Computed values

Compound & Symmetry & Method & Average DOS within approximately ±0.2 eV of the Fermi level [states/eV per atom] & avg. Fermi velocity v$_F$ [10⁵ m/s] \\
\hline
MgZrAuZn & F$\bar{4}$3m & r²SCAN & 0.391 & 5.968 \\